Relaxed structures from a DFT study of C on Al's site in GaAlSb2 (P-4m2)

They can include metastable forms and reference structures, such as a clean host or a free molecule. Learned potentials proposed many of the starting structures, and made any amorphous part.

A periodic cell (Al11CGa12Sb24, charge +1), relaxed in r2SCAN+rVV10 with forces of up to 0.20 eV/Å left:
48
Lattice="-4.3383 -8.6766 -6.1288 4.3383 -8.6766 6.1288 -8.6766 4.3383 6.1288" pbc="T T T"
Al -2.211 -10.796 -3.111
C -2.179 -6.506 -3.061
Al -6.432 -6.474 -2.97
Sb -2.189 -8.387 -1.755
Sb -2.189 -4.63 -1.764
Sb -2.117 -12.977 -1.482
Sb -6.526 -8.7 -1.543
Sb -6.582 -4.286 -1.464
Ga -4.326 -8.597 -0.077
Ga -4.333 -4.414 -0.084
Ga -4.316 -12.996 -0.006
Ga -12.938 -4.31 0.078
Ga -8.782 -4.312 0.087
Sb -0.062 -2.242 1.446
Sb -4.275 -10.791 1.459
Sb -0.005 -10.772 1.487
Sb -8.697 -6.526 1.516
Sb -4.356 -6.504 1.53
Sb -4.391 -2.225 1.46
Sb -0.021 -6.525 1.572
Sb -8.981 -2.166 1.733
Sb 0.267 -15.168 1.754
Al -6.464 -10.813 3.022
Al -2.22 -2.193 3.035
Al -2.154 -10.828 3.077
Al -6.533 -6.496 3.067
Al -2.213 -6.542 3.117
Al 2.182 -6.51 3.106
Al -6.592 -2.198 3.059
Sb -6.503 -12.988 4.569
Sb -6.51 -8.671 4.59
Sb -6.492 -4.338 4.607
Sb -2.154 -4.341 4.6
Sb -6.486 -0.02 4.572
Sb -2.21 -8.713 4.686
Sb 2.207 -8.709 4.659
Ga -8.701 -0.118 6.04
Ga -4.317 -4.327 6.131
Ga -8.702 -4.25 6.05
Ga -4.344 -0.024 6.132
Ga -8.596 -8.68 6.215
Ga -4.427 -8.694 6.213
Ga 0.007 -8.679 6.15
Sb 0.11 -6.49 7.648
Sb -4.278 -6.491 7.655
Sb -4.336 -2.174 7.668
Al -6.475 -6.55 9.15
Al -2.092 -6.505 9.19

A periodic cell (Al11CGa12Sb24, charge -1), relaxed in r2SCAN+rVV10 with forces of up to 0.21 eV/Å left:
48
Lattice="-4.3383 -8.6766 -6.1288 4.3383 -8.6766 6.1288 -8.6766 4.3383 6.1288" pbc="T T T"
Ga -4.311 -8.622 -6.072
Al -6.41 -6.475 -3.054
Al -2.201 -10.803 -3.046
C -2.184 -6.504 -3.046
Sb -2.199 -8.465 -1.755
Sb -2.197 -4.548 -1.722
Sb -2.141 -13.03 -1.508
Sb -6.514 -8.662 -1.539
Sb -6.551 -4.311 -1.5
Ga -4.283 -8.655 -0.084
Ga -0.094 -8.657 -0.099
Ga -4.298 -4.341 -0.089
Ga -0.093 -4.347 -0.074
Ga 0.031 -13.072 0.084
Ga -8.726 -4.284 0.078
Sb -4.327 -10.823 1.483
Sb -0.018 -10.825 1.498
Sb -8.708 -6.512 1.528
Sb -4.35 -6.498 1.479
Sb -0.028 -6.514 1.488
Sb -4.392 -2.187 1.494
Sb -0.022 -2.174 1.503
Sb 0.26 -15.189 1.708
Sb -8.956 -2.176 1.7
Al -6.515 -6.506 3.047
Al -6.614 -2.172 3.029
Al -2.206 -2.156 3.044
Al 2.148 -10.906 3.078
Al -6.497 -10.833 3.054
Al -2.174 -10.838 3.065
Al -2.195 -6.519 3.054
Al 2.146 -6.517 3.063
Sb -6.511 -13.008 4.599
Sb -6.518 -8.67 4.604
Sb -2.213 -8.681 4.625
Sb 2.191 -8.69 4.612
Sb -6.529 -4.333 4.584
Sb -2.178 -4.337 4.583
Sb -6.536 -0.01 4.591
Ga -0.001 -8.679 6.116
Ga -4.351 -4.349 6.118
Ga 0.005 -4.343 6.118
Ga -4.354 0.001 6.115
Ga -4.387 -8.734 6.197
Sb -4.346 -2.173 7.647
Sb -4.343 -6.516 7.656
Sb 0.054 -6.509 7.655
Al -2.146 -6.507 9.185

A periodic cell (Al11CGa12Sb24, charge -3), relaxed in r2SCAN+rVV10 with forces of up to 0.18 eV/Å left:
48
Lattice="-4.3383 -8.6766 -6.1288 4.3383 -8.6766 6.1288 -8.6766 4.3383 6.1288" pbc="T T T"
Al -6.456 -6.48 -3.201
Sb -2.147 -12.932 -1.602
Sb -6.532 -8.64 -1.588
Sb -6.555 -4.36 -1.565
Sb -2.106 -8.433 -1.469
Sb -2.081 -4.639 -1.47
Ga -4.357 -4.382 -0.062
Ga -0.027 -17.238 -0.001
Ga -0.021 -13.131 0.023
Ga -4.354 -8.642 -0.043
Ga 0.008 -8.749 0.082
Ga -8.666 -4.107 0.127
Sb -8.658 -6.459 1.447
Sb 0.06 -10.96 1.544
Sb -4.328 -10.844 1.466
Sb -4.389 -6.508 1.536
Sb 0.02 -6.481 1.45
Sb -4.441 -2.187 1.478
Sb 0.022 -2.055 1.523
Sb 0.194 -15.188 1.642
Sb -9.227 -2.16 1.971
Al -2.134 -10.864 3.033
Al -2.147 -6.509 2.988
Al 2.146 -6.519 3.047
Al -10.801 -6.319 3.04
Al -6.734 -2.162 3.003
Al -2.214 -2.143 3.001
Al -6.505 -10.836 3.053
Al -6.556 -6.528 3.096
C -9.865 -2.206 4.201
Sb 2.19 -8.785 4.522
Sb -2.183 -8.662 4.519
Sb -2.195 -4.329 4.537
Sb -6.506 0.032 4.535
Sb -6.485 -12.998 4.611
Sb -6.491 -8.691 4.628
Sb -6.55 -4.323 4.587
Ga -0.002 -8.711 6.033
Ga 0.009 -4.328 6.039
Ga -4.372 -4.365 6.101
Ga -4.358 0.024 6.088
Ga -4.288 -8.93 6.218
Ga -8.615 0.103 6.16
Sb -4.286 -6.571 7.558
Sb 0.016 -6.513 7.56
Sb -4.343 -2.168 7.614
Al -6.417 -6.735 9.173
Al -2.15 -6.459 9.151

A periodic cell (Al11CGa12Sb24, charge -3, atomic moments summing to 0.9 μB), relaxed in r2SCAN+rVV10 with forces of up to 0.15 eV/Å left:
48
Lattice="-4.3383 -8.6766 -6.1288 4.3383 -8.6766 6.1288 -8.6766 4.3383 6.1288" pbc="T T T"
Al -6.454 -6.516 -3.15
Al -2.146 -10.681 -2.983
Sb -2.148 -8.268 -1.73
Sb -2.173 -12.972 -1.557
Sb -1.999 -4.54 -1.611
Sb -6.521 -8.671 -1.545
Sb -6.55 -4.387 -1.528
Ga -4.257 -8.727 -0.101
Ga -0.112 -8.671 -0.068
Ga -4.274 -4.456 -0.118
Ga -8.684 -8.654 -0.016
Ga -0.057 -17.274 0.065
Ga -0.052 -13.126 0.072
Ga -8.718 -4.24 0.112
Sb -4.355 -10.866 1.521
Sb -0.016 -10.87 1.49
Sb -4.363 -6.577 1.501
Sb -8.699 -6.507 1.526
Sb 0 -6.497 1.474
Sb -4.366 -2.255 1.459
Sb 0.036 -2.102 1.572
Sb 0.196 -15.202 1.679
Sb -8.986 -2.1 1.788
Al -2.171 -6.529 3.025
Al -6.619 -2.18 3.008
Al -2.194 -2.163 3.032
Al -6.518 -10.862 3.087
Al -2.165 -10.899 3.064
Al -6.523 -6.529 3.067
Al 2.129 -6.515 3.072
C -9.682 -2.041 3.928
Sb -6.548 -13.029 4.631
Sb -6.539 -8.684 4.628
Sb -2.202 -8.7 4.574
Sb 2.16 -8.748 4.575
Sb -6.551 -4.336 4.581
Sb -2.19 -4.348 4.569
Sb -6.505 -0.007 4.569
Ga -0.021 -8.733 6.096
Ga -0.004 -4.353 6.104
Ga -4.372 -4.316 6.103
Ga -4.358 -8.739 6.184
Ga -8.636 0.082 6.165
Sb -4.32 -6.492 7.606
Sb 0.006 -6.542 7.618
Sb -4.356 -2.154 7.646
Al -6.5 -6.617 9.149
Al -2.163 -6.494 9.192

A periodic cell (Al11CGa12Sb24, charge -2, atomic moments summing to 0.5 μB), relaxed in r2SCAN+rVV10 with forces of up to 0.12 eV/Å left:
48
Lattice="-4.3383 -8.6766 -6.1288 4.3383 -8.6766 6.1288 -8.6766 4.3383 6.1288" pbc="T T T"
Al -6.458 -6.486 -3.175
Sb -2.177 -12.94 -1.575
Sb -6.523 -8.649 -1.583
Sb -2.08 -8.408 -1.579
Sb -2.065 -4.633 -1.576
Sb -6.56 -4.362 -1.537
Ga -4.316 -8.622 -0.084
Ga -4.318 -4.403 -0.087
Ga -0.048 -17.239 0.012
Ga -0.055 -13.113 0.042
Ga -0.013 -8.716 0.035
Ga -8.708 -4.235 0.1
Sb 0.013 -10.914 1.532
Sb -4.321 -10.822 1.454
Sb -8.669 -6.503 1.495
Sb -4.371 -6.516 1.529
Sb 0.005 -6.5 1.49
Sb -4.383 -2.206 1.463
Sb 0.006 -2.091 1.502
Sb 0.184 -15.181 1.644
Sb -9.025 -2.171 1.832
Al -2.169 -6.532 3.039
Al -10.835 -6.352 3.039
Al -6.626 -2.175 3.018
Al -2.196 -2.158 3.017
Al -2.166 -10.87 3.057
Al -6.482 -10.822 3.054
Al -6.532 -6.513 3.095
Al 2.15 -6.509 3.056
C -9.792 -2.186 4
Sb -6.513 -12.993 4.607
Sb 2.157 -8.755 4.55
Sb -6.528 -8.677 4.634
Sb -2.225 -8.696 4.591
Sb -6.529 -4.323 4.603
Sb -2.189 -4.338 4.558
Sb -6.501 0.005 4.567
Ga -0.023 -8.702 6.074
Ga -4.351 -4.341 6.115
Ga -0.009 -4.338 6.081
Ga -4.338 0.003 6.102
Ga -8.653 0.051 6.138
Ga -4.372 -8.783 6.224
Sb -4.315 -6.518 7.623
Sb 0.004 -6.516 7.601
Sb -4.335 -2.167 7.641
Al -6.479 -6.677 9.176
Al -2.152 -6.481 9.188

A periodic cell (Al11CGa12Sb24, atomic moments summing to 0.4 μB), relaxed in r2SCAN+rVV10 with forces of up to 0.21 eV/Å left:
48
Lattice="-4.3383 -8.6766 -6.1288 4.3383 -8.6766 6.1288 -8.6766 4.3383 6.1288" pbc="T T T"
Al -2.197 -10.799 -3.076
Al -6.418 -6.476 -3.01
C -2.177 -6.506 -3.048
Sb -2.184 -8.431 -1.752
Sb -2.185 -4.588 -1.745
Sb -2.121 -13.001 -1.488
Sb -6.513 -8.682 -1.537
Sb -6.562 -4.3 -1.476
Ga -4.295 -8.625 -0.079
Ga -4.306 -4.379 -0.086
Ga -4.32 -13.006 -0.006
Ga 0.063 -13.043 0.091
Ga -12.957 -4.297 0.074
Ga -8.751 -4.298 0.089
Sb -4.296 -10.806 1.474
Sb -0.007 -10.796 1.499
Sb -8.693 -6.52 1.527
Sb -4.346 -6.502 1.507
Sb -0.02 -6.52 1.534
Sb -4.386 -2.208 1.477
Sb -0.037 -2.211 1.479
Sb 0.264 -15.177 1.735
Sb -8.96 -2.172 1.724
Al -6.475 -10.822 3.042
Al -6.594 -2.187 3.05
Al -2.209 -2.174 3.042
Al -2.161 -10.836 3.076
Al -6.515 -6.502 3.062
Al -2.199 -6.531 3.09
Al 2.17 -6.51 3.088
Sb -6.502 -12.998 4.588
Sb -6.506 -8.67 4.604
Sb 2.205 -8.695 4.642
Sb -6.503 -4.338 4.601
Sb -2.162 -4.338 4.596
Sb -6.505 -0.014 4.586
Sb -2.208 -8.698 4.66
Ga -8.73 -4.285 6.044
Ga -8.731 -0.065 6.049
Ga 0.007 -8.679 6.136
Ga -4.327 -4.338 6.131
Ga -4.342 -0.01 6.127
Ga -4.401 -8.715 6.213
Sb -4.307 -6.502 7.663
Sb 0.087 -6.498 7.653
Sb -4.335 -2.172 7.661
Al -6.498 -6.557 9.186
Al -2.113 -6.506 9.191

A periodic cell (Al11CGa12Sb24, charge -2, atomic moments summing to 0.3 μB), relaxed in r2SCAN+rVV10 with forces of up to 0.12 eV/Å left:
48
Lattice="-4.3383 -8.6766 -6.1288 4.3383 -8.6766 6.1288 -8.6766 4.3383 6.1288" pbc="T T T"
Al -6.405 -6.476 -3.051
Al -2.192 -10.809 -3.04
C -2.166 -6.501 -3.049
Sb -2.183 -8.47 -1.77
Sb -2.209 -4.537 -1.737
Sb -2.128 -13.027 -1.492
Sb -6.497 -8.661 -1.532
Sb -6.524 -4.312 -1.5
Ga -0.08 -8.655 -0.09
Ga -4.247 -8.644 -0.067
Ga -0.095 -4.354 -0.084
Ga -4.279 -4.343 -0.054
Ga -4.323 -13.009 0.003
Ga -8.674 -8.67 -0.003
Ga 0.056 -13.076 0.107
Ga -12.945 -4.305 0.089
Ga -8.692 -4.277 0.082
Sb -4.333 -10.82 1.501
Sb -0.012 -10.823 1.513
Sb -8.705 -6.509 1.539
Sb -4.356 -6.495 1.514
Sb -0.022 -6.507 1.501
Sb -4.397 -2.179 1.516
Sb -0.03 -2.204 1.526
Sb 0.249 -15.195 1.73
Sb -8.94 -2.179 1.713
Al -6.605 -2.171 3.045
Al 2.165 -10.892 3.082
Al -6.491 -10.843 3.058
Al -2.169 -10.845 3.064
Al -6.513 -6.508 3.06
Al -2.184 -6.51 3.055
Al 2.156 -6.514 3.072
Al -2.204 -2.151 3.054
Sb -6.489 -13.011 4.595
Sb -6.506 -8.676 4.602
Sb -2.193 -8.678 4.608
Sb 2.221 -8.686 4.623
Sb -6.512 -4.335 4.593
Sb -2.164 -4.333 4.585
Sb -6.523 -0.005 4.592
Ga 0.017 -8.68 6.122
Ga -4.33 -4.353 6.133
Ga -4.359 -8.744 6.199
Sb -4.336 -6.519 7.664
Sb 0.058 -6.508 7.656
Sb -4.342 -2.172 7.654
Al -2.134 -6.503 9.188

A periodic cell (Al23CGa24Sb48, charge +1), relaxed in r2SCAN+rVV10:
96
Lattice="8.6766 0 -12.2576 4.3383 13.0149 -6.1288 8.6766 4.3383 12.2576" pbc="T T T"
Sb 15.178 13.311 -13.975
Sb 10.839 8.685 -13.787
Sb 10.816 13.013 -13.781
Ga 13.019 8.708 -12.281
Ga 13.016 13.101 -12.324
Ga 8.739 4.308 -12.195
Sb 13.026 10.902 -10.782
Sb 8.658 6.518 -10.744
Sb 13.031 6.54 -10.741
Sb 8.671 10.844 -10.73
Sb 17.37 15.195 -10.697
Sb 8.954 2.167 -10.53
Al 6.597 2.174 -9.151
C 10.838 2.172 -9.191
Al 10.844 6.413 -9.244
Al 10.841 10.842 -9.194
Al 15.172 10.858 -9.215
Sb 10.839 4.052 -7.849
Sb 6.473 4.348 -7.65
Sb 10.845 8.605 -7.677
Sb 6.492 8.674 -7.656
Sb 15.176 8.685 -7.673
Sb 6.495 13.015 -7.668
Sb 10.79 13.018 -7.596
Sb 15.16 13.011 -7.649
Ga 8.676 4.26 -6.2
Ga 12.998 4.252 -6.202
Ga 8.669 8.648 -6.147
Ga 13.01 8.658 -6.142
Ga 4.409 13.032 -6.051
Ga 8.586 13.023 -6.061
Ga 12.996 12.997 -6.114
Ga 17.33 13.011 -6.128
Sb 8.693 6.451 -4.651
Sb 12.975 6.451 -4.67
Sb 4.319 2.174 -4.611
Sb 8.659 2.174 -4.578
Sb 4.331 6.508 -4.599
Sb 4.306 10.826 -4.605
Sb 8.677 10.816 -4.61
Sb 13.028 10.814 -4.593
Sb 17.345 10.839 -4.611
Sb 12.914 15.178 -4.607
Sb 17.298 15.177 -4.602
Al 10.842 2.169 -3.051
Al 6.505 6.503 -3.067
Al 10.84 6.487 -3.08
Al 15.156 6.477 -3.094
Al 10.85 10.829 -3.067
Al 6.494 10.941 -3.107
Al 19.511 10.86 -3.07
Al 15.111 15.176 -3.068
Al 19.481 15.187 -3.07
Al 6.473 2.169 -3.039
Al 15.203 10.804 -3.032
Sb 6.517 8.741 -1.555
Sb 2.16 4.344 -1.537
Sb 6.455 4.327 -1.468
Sb 10.84 4.337 -1.511
Sb 15.222 4.379 -1.456
Sb 15.217 8.614 -1.486
Sb 10.856 8.658 -1.535
Sb 10.857 13.003 -1.53
Sb 15.174 13.004 -1.53
Ga 8.662 13.11 -0.067
Ga 8.662 4.337 0.007
Ga 13.015 4.336 0.015
Ga 8.681 8.685 -0.02
Ga 13.025 8.666 -0.004
Ga 13.019 13.009 0.008
Ga 17.346 13.027 -0.013
Ga 4.251 4.332 0.072
Sb 8.626 10.896 1.446
Sb 8.71 6.519 1.515
Sb 13.099 6.507 1.529
Sb 13 10.838 1.516
Sb 13.008 15.184 1.522
Sb 4.043 2.17 1.721
Al 10.803 10.877 3.016
Al 6.4 2.165 3.098
Al 6.532 6.514 3.054
Al 10.896 6.513 3.057
Al 15.168 10.847 3.06
Al 10.877 15.216 3.113
Al 15.175 15.175 3.059
Sb 6.519 4.344 4.596
Sb 10.836 4.338 4.593
Sb 10.824 8.699 4.57
Sb 10.824 13.016 4.601
Ga 8.682 4.338 6.13
Ga 12.988 4.336 6.136
Ga 8.668 8.678 6.11
Ga 12.974 8.689 6.126
Ga 12.995 12.998 6.117
Sb 8.659 6.511 7.639
Al 10.827 6.512 9.183

A periodic cell (Al23CGa24Sb48, charge -1), relaxed in r2SCAN+rVV10:
96
Lattice="8.6766 0 -12.2576 4.3383 13.0149 -6.1288 8.6766 4.3383 12.2576" pbc="T T T"
Al 10.845 6.51 -15.314
Sb 15.174 13.267 -13.933
Sb 10.843 8.685 -13.777
Sb 10.857 13.028 -13.778
Ga 13.023 8.68 -12.253
Ga 13.073 13.04 -12.309
Ga 8.709 0.072 -12.185
Ga 8.706 4.285 -12.193
Ga 8.672 8.675 -12.249
Sb 8.679 6.503 -10.729
Sb 13.006 6.505 -10.733
Sb 8.676 10.851 -10.729
Sb 13.015 10.87 -10.75
Sb 17.357 15.192 -10.735
Sb 8.922 2.182 -10.569
Al 6.613 2.175 -9.206
C 10.839 2.176 -9.194
Al 10.843 6.412 -9.175
Al 6.505 6.51 -9.19
Al 10.848 10.844 -9.182
Al 15.178 10.849 -9.2
Al 6.505 10.857 -9.184
Sb 10.833 4.101 -7.811
Sb 6.512 4.336 -7.653
Sb 10.842 8.637 -7.667
Sb 15.178 8.678 -7.654
Sb 6.505 8.683 -7.648
Sb 6.503 13.021 -7.635
Sb 10.814 13.023 -7.62
Sb 15.175 13.018 -7.649
Ga 8.728 4.304 -6.186
Ga 12.949 4.3 -6.201
Ga 4.344 0.006 -6.129
Ga 4.341 4.345 -6.131
Ga 4.338 8.69 -6.116
Ga 8.681 8.673 -6.121
Ga 13.003 8.665 -6.129
Ga 13.002 13.018 -6.122
Ga 17.345 13.021 -6.123
Ga 8.642 13.075 -6.061
Sb 4.333 2.176 -4.599
Sb 8.673 2.169 -4.609
Sb 4.342 6.513 -4.598
Sb 8.683 6.481 -4.626
Sb 12.998 6.472 -4.639
Sb 13.013 10.839 -4.6
Sb 17.35 10.847 -4.6
Sb 4.34 10.868 -4.597
Sb 8.662 10.854 -4.601
Sb 12.95 15.186 -4.595
Sb 17.333 15.192 -4.596
Al 2.163 2.174 -3.052
Al 6.51 2.173 -3.052
Al 10.846 2.174 -3.068
Al 6.519 6.517 -3.058
Al 10.844 6.507 -3.076
Al 15.163 6.498 -3.076
Al 10.836 10.852 -3.064
Al 15.145 15.186 -3.068
Al 19.516 15.196 -3.061
Al 15.184 10.827 -3.048
Al 6.503 10.957 -3.039
Sb 2.169 4.344 -1.508
Sb 6.486 4.34 -1.499
Sb 10.847 4.343 -1.522
Sb 15.212 4.363 -1.488
Sb 6.508 8.731 -1.542
Sb 10.847 8.676 -1.528
Sb 15.208 8.65 -1.504
Sb 10.822 13.03 -1.531
Sb 15.174 13.015 -1.523
Ga 8.608 13.054 -0.061
Ga 8.674 4.335 0.001
Ga 13.021 4.349 0.002
Ga 8.67 8.684 -0.008
Ga 13.022 8.671 -0.003
Ga 12.995 13.02 -0.005
Ga 4.314 4.284 0.064
Sb 8.691 6.513 1.521
Sb 13.072 6.511 1.537
Sb 13.007 10.849 1.522
Sb 8.653 10.873 1.489
Sb 13.012 15.188 1.528
Sb 4.084 2.176 1.677
Al 6.391 2.177 3.041
Al 10.821 10.866 3.046
Al 6.509 6.508 3.059
Al 10.874 6.516 3.058
Al 10.847 15.211 3.081
Sb 6.494 4.336 4.598
Sb 10.843 4.345 4.605
Sb 10.843 8.692 4.597
Sb 10.843 13.026 4.609
Ga 8.664 4.34 6.123
Ga 8.674 8.677 6.126
Sb 8.671 6.508 7.654

A periodic cell (Al23CGa24Sb48, atomic moments summing to 0.5 μB), relaxed in r2SCAN+rVV10:
96
Lattice="8.6766 0 -12.2576 4.3383 13.0149 -6.1288 8.6766 4.3383 12.2576" pbc="T T T"
Sb 15.175 13.282 -13.958
Sb 10.84 8.684 -13.784
Sb 10.837 13.022 -13.78
Ga 13.021 8.694 -12.271
Ga 13.047 13.074 -12.317
Ga 8.727 0.043 -12.183
Ga 8.724 4.294 -12.194
Sb 13.022 10.887 -10.768
Sb 8.668 6.507 -10.737
Sb 13.018 6.524 -10.737
Sb 8.673 10.845 -10.729
Sb 17.365 15.193 -10.717
Sb 8.936 2.172 -10.55
Al 6.605 2.174 -9.182
C 10.837 2.175 -9.191
Al 10.843 6.412 -9.209
Al 10.846 10.843 -9.189
Al 15.175 10.853 -9.206
Sb 10.832 4.079 -7.83
Sb 6.492 4.339 -7.651
Sb 10.845 8.621 -7.673
Sb 6.499 8.677 -7.654
Sb 15.179 8.68 -7.664
Sb 6.5 13.017 -7.65
Sb 10.803 13.019 -7.606
Sb 15.167 13.015 -7.649
Ga 8.702 4.283 -6.192
Ga 12.969 4.271 -6.206
Ga 8.676 8.663 -6.136
Ga 13.007 8.659 -6.136
Ga 13 13.004 -6.116
Ga 17.338 13.015 -6.127
Ga 8.614 13.05 -6.056
Sb 12.984 6.458 -4.657
Sb 4.325 2.173 -4.604
Sb 8.664 2.172 -4.592
Sb 4.336 6.508 -4.6
Sb 8.688 6.468 -4.639
Sb 4.322 10.846 -4.6
Sb 8.672 10.834 -4.604
Sb 13.02 10.822 -4.594
Sb 17.348 10.843 -4.605
Sb 12.934 15.18 -4.6
Sb 17.317 15.183 -4.601
Al 10.844 2.172 -3.061
Al 6.511 6.509 -3.063
Al 10.842 6.493 -3.079
Al 15.157 6.486 -3.087
Al 10.844 10.842 -3.062
Al 6.499 10.945 -3.074
Al 19.517 10.852 -3.063
Al 15.13 15.181 -3.068
Al 19.497 15.193 -3.066
Al 6.489 2.169 -3.044
Al 15.194 10.814 -3.039
Sb 2.165 4.342 -1.522
Sb 6.47 4.333 -1.482
Sb 10.842 4.337 -1.514
Sb 15.217 4.371 -1.473
Sb 15.215 8.63 -1.497
Sb 6.515 8.734 -1.548
Sb 10.855 8.664 -1.534
Sb 10.837 13.017 -1.525
Sb 15.175 13.009 -1.528
Ga 8.628 13.081 -0.064
Ga 8.667 4.335 0.006
Ga 13.018 4.341 0.008
Ga 8.679 8.683 -0.015
Ga 13.026 8.669 -0.005
Ga 13.009 13.014 0.002
Ga 17.348 13.018 -0.002
Ga 4.282 4.307 0.07
Sb 8.699 6.516 1.519
Sb 13.085 6.509 1.53
Sb 13.004 10.843 1.519
Sb 8.639 10.884 1.467
Sb 13.009 15.186 1.524
Sb 4.067 2.171 1.7
Al 10.813 10.871 3.031
Al 6.397 2.168 3.07
Al 6.519 6.508 3.058
Al 10.885 6.514 3.055
Al 15.175 10.845 3.064
Al 10.862 15.213 3.097
Al 15.178 15.185 3.066
Sb 6.506 4.337 4.599
Sb 10.842 4.342 4.599
Sb 10.833 8.695 4.583
Sb 10.835 13.02 4.605
Ga 8.675 4.339 6.126
Ga 13.006 4.338 6.134
Ga 8.672 8.678 6.119
Ga 12.995 8.682 6.126
Ga 13.007 13.012 6.129
Sb 8.664 6.509 7.646
Al 10.831 6.511 9.195

A periodic cell (Al11CGa12Sb24, charge -1), relaxed in r2SCAN+rVV10 with forces of up to 0.12 eV/Å left:
48
Lattice="-4.3383 -8.6766 -6.1288 4.3383 -8.6766 6.1288 -8.6766 4.3383 6.1288" pbc="T T T"
Al -6.504 -6.478 -3.158
Sb -2.08 -8.392 -1.694
Sb -2.096 -4.636 -1.707
Sb -2.225 -12.951 -1.6
Sb -6.535 -8.663 -1.609
Sb -6.62 -4.343 -1.509
Ga -4.305 -8.609 -0.141
Ga -4.327 -4.423 -0.132
Ga -0.117 -13.104 0.019
Ga -0.036 -8.707 -0.033
Ga -8.808 -4.287 0.088
Sb -4.333 -10.803 1.426
Sb -4.348 -2.222 1.416
Sb -0.036 -2.14 1.446
Sb -0.052 -10.886 1.49
Sb -8.694 -6.519 1.509
Sb -4.377 -6.521 1.496
Sb -0.045 -6.529 1.476
Sb 0.129 -15.169 1.625
Sb -8.861 -2.158 1.792
Al 2.127 -10.967 3.009
Al -6.494 -10.805 3.026
Al 2.113 -6.507 3.025
Al -10.891 -6.388 2.997
Al -6.507 -2.177 3.038
Al -2.199 -2.175 3.003
Al -2.212 -10.865 3.057
Al -6.531 -6.501 3.071
Al -2.214 -6.55 3.058
C -9.767 -2.162 3.825
Sb 2.095 -8.735 4.535
Sb -6.584 -12.97 4.594
Sb -6.591 -8.667 4.612
Sb -2.295 -8.72 4.637
Sb -6.517 -4.329 4.601
Sb -2.199 -4.345 4.552
Sb -6.507 0.001 4.578
Ga -0.067 -8.686 6.083
Ga 4.22 -8.565 6.139
Ga -4.344 -4.328 6.11
Ga -0.033 -4.334 6.081
Ga -8.714 -0.011 6.07
Ga -4.333 0.001 6.098
Ga -4.48 -8.709 6.221
Sb -4.351 -6.485 7.65
Sb -0.035 -6.506 7.607
Sb -4.356 -2.16 7.636
Al -2.177 -6.484 9.202

A periodic cell (Al11CGa12Sb24, charge -1), relaxed in r2SCAN+rVV10 with forces of up to 0.12 eV/Å left:
48
Lattice="-4.3383 -8.6766 -6.1288 4.3383 -8.6766 6.1288 -8.6766 4.3383 6.1288" pbc="T T T"
Ga -4.291 -8.595 -6.02
Al -2.207 -10.812 -2.957
Al -6.338 -6.437 -2.952
Sb -2.186 -8.478 -1.683
Sb -2.194 -13.06 -1.544
Sb -6.46 -8.667 -1.493
Sb -2.148 -4.509 -1.512
Sb -6.579 -4.288 -1.379
Ga -0.09 -8.677 -0.073
Ga -4.304 -13.051 0.048
Ga -0.042 -13.053 -0.024
Ga -4.228 -8.73 -0.026
Ga -8.633 -8.619 0.047
Ga -4.355 -4.424 0.044
Ga -8.812 -4.223 0.164
Sb -4.277 -10.867 1.547
Sb -0.017 -10.864 1.457
Sb 0.046 -6.554 1.542
Sb -4.381 -2.19 1.518
Sb -0.012 -2.184 1.538
Sb -4.335 -6.581 1.56
Sb -8.712 -6.459 1.597
Sb 0.347 -15.016 1.725
Sb -8.929 -1.935 1.664
C -10.803 -0.925 2.451
Al -2.102 -10.89 3.093
Al -6.457 -10.803 3.078
Al -6.505 -6.488 3.091
Al -2.138 -6.495 3.067
Al -2.196 -2.166 3.084
Al -6.599 -2.126 3.087
Al 2.188 -6.615 3.153
Sb -6.51 -12.976 4.619
Sb 2.323 -8.845 4.588
Sb -2.02 -8.689 4.567
Sb -6.466 -8.643 4.629
Sb -6.519 -4.305 4.613
Sb -2.147 -4.336 4.632
Sb -6.453 0.032 4.625
Ga 0.169 -8.687 6.102
Ga -4.185 -8.637 6.052
Ga -4.338 -4.266 6.133
Ga -8.624 -0.058 6.15
Sb -4.217 -6.479 7.593
Sb 0.152 -6.542 7.699
Sb -4.32 -2.125 7.698
Al -6.455 -7.539 8.513
Al -2.076 -6.483 9.211

A periodic cell (Al11CGa12Sb24, charge +1), relaxed in HSE06:
48
Lattice="-4.3383 -8.6766 -6.1288 4.3383 -8.6766 6.1288 -8.6766 4.3383 6.1288" pbc="T T T"
C -2.183 -6.504 -3.057
Al -6.433 -6.479 -2.977
Sb -2.186 -8.39 -1.756
Sb -2.185 -4.626 -1.759
Sb -2.123 -12.981 -1.487
Sb -6.528 -8.699 -1.548
Sb -6.576 -4.291 -1.474
Ga -4.332 -8.597 -0.076
Ga -4.338 -4.414 -0.074
Ga -4.318 -13 0
Ga -12.942 -4.322 0.07
Ga -8.779 -4.314 0.08
Sb -4.281 -10.791 1.463
Sb -0.009 -10.777 1.497
Sb -8.693 -6.525 1.517
Sb -4.354 -6.507 1.535
Sb -4.391 -2.221 1.469
Sb -0.057 -2.239 1.461
Sb -0.015 -6.523 1.57
Sb 0.272 -15.174 1.745
Sb -8.988 -2.165 1.734
Al -6.465 -10.812 3.024
Al -10.878 -6.463 3.015
Al -2.219 -2.193 3.038
Al -2.161 -10.827 3.077
Al -6.532 -6.498 3.067
Al -2.207 -6.537 3.111
Al 2.186 -6.508 3.099
Al -6.591 -2.198 3.064
Sb -6.502 -12.988 4.566
Sb -6.506 -8.67 4.591
Sb 2.202 -8.705 4.65
Sb -6.492 -4.341 4.602
Sb -2.156 -4.341 4.599
Sb -6.488 -0.019 4.569
Sb -2.205 -8.707 4.675
Ga -8.695 -0.11 6.048
Ga 0.006 -8.679 6.149
Ga -8.696 -4.253 6.059
Ga -4.318 -4.327 6.133
Ga -4.346 -0.023 6.133
Ga -8.599 -8.674 6.209
Ga -4.42 -8.689 6.211
Sb -4.284 -6.491 7.661
Sb 0.104 -6.495 7.656
Sb -4.332 -2.173 7.667
Al -6.477 -6.546 9.149
Al -2.097 -6.506 9.192
